Crystal  Space group  Functional  net spin moment [Bohr magnetons per atom]
Ca2BiVO6  Cmc21  HSE06  0.0
Na3SrNb4O12  P42mc  r2SCAN  0.0